Simulation summary

Co$_{3}$Cu$_{2}$ (10-11) surface in No. 166, 8.5 Å thick film
functional: DFT-PBEsol
γ$_{surf}$: 2.50 J m⁻²

TiAgCuAl (110) surface in No. 99, 6.0 Å thick film
functional: DFT-r2SCAN
γ$_{surf}$: 1.60 J m⁻²

TiFeP in Pnma, (001) surface, 13.4 Å film
functional: DFT-r2SCAN
remark: doubtful
γ$_{surf}$: 2.14 J m⁻²

Fe3As in P63/mmc, (10-10) surface, 13.0 Å film
functional: DFT-r2SCAN
remark: doubtful
γ$_{surf}$: 1.05 J m⁻²

Mg$_{2}$LaY$_{2}$ (001) surface in No. 63, 8.2 Å thick film
functional: DFT-PBEsol
γ$_{surf}$: 0.97 J m⁻²

WB2 in R-3m, (11-20) surface, 6.0 Å film
functional: DFT-r2SCAN
γ$_{surf}$: 2.99 J m⁻²

W$_{2}$CoPt (100) surface in No. 139, 9.4 Å thick film
functional: EAM (force field)
γ$_{surf}$: 2.45 J m⁻²

Sr$_{2}$GaSbP (010) surface in No. 11, 6.6 Å thick film
functional: MACE-MPA-0 (machine-learned potential)
γ$_{surf}$: 0.59 J m⁻²

PtNi$_{2}$Si$_{3}$ (11-20) surface in No. 160, 7.4 Å thick film
functional: HSE12
remark: doubtful: it includes the strain energy of another functional's geometry
γ$_{surf}$: 1.49 J m⁻²

CoSn$_{4}$ (001) surface in No. 142, 11.5 Å thick film
functional: DFT-PBEsol
γ$_{surf}$: 0.63 J m⁻²

TaPt$_{2}$ (001) surface in No. 139, 4.2 Å thick film
functional: DFT-HSE06
remark: doubtful: it includes the strain energy of another functional's geometry
γ$_{surf}$: 2.60 J m⁻²

SrIrZn$_{2}$ (11-20) surface in No. 166, 10.7 Å thick film
functional: r2SCAN+rVV10
remark: doubtful: it includes the strain energy of another functional's geometry
γ$_{surf}$: 1.32 J m⁻²